[LDA] trigonal NiMnSe2O8 [No. 164] (remark: not the ground state): highest spin magnetic moment among all atomic sites = 4.789 μ_B
[PBEsol] Hf2RuPdBi2 [I-42d], (010) surface, 4.5 Å film: calculated smallest direct gap = 0.215 eV
[vdW-DF2] monoclinic AgNCO [No. 11], Ru-for-Ag substitution, 1/8 substitution: net spin magnetic moment per cell = 3 μ_B, highest spin magnetic moment among all atomic sites = 2.420 μ_B
[r2SCAN-L] monoclinic YCa2O3 [No. 12]: near-Fermi-level density of states (DOS, window half-width ≈ 0.4 eV) = 0.191 states/eV per atom
[r2SCAN] monoclinic Pb4Sr2TeSe5 [No. 5]: calculated energy band gap = 1.59 eV
[PBEsol] rhombohedral perovskite NiLaO3, H-for-O substitution, 1/24 substitution: near-Fermi-level density of states (DOS, window half-width ≈ 0.4 eV) = 0.376 states/eV per atom, highest spin magnetic moment among all atomic sites = 0.000 μ_B
[PBEsol+DMFT] orthorhombic KH2CoPO5 [No. 31], As-for-P substitution, 1/4 substitution: largest long-lived d-shell local moment in the paramagnetic state = 2.885 μ_B, largest instantaneous d-shell moment m_inst = 2.905 μ_B
[LDA] trigonal molybdenum mononitride [No. 159], Zr-for-Mo substitution (site 1 of 2), 1/16 substitution (remark: doubtful: it includes the strain energy of another functional's geometry): substitution energy = -1.97 eV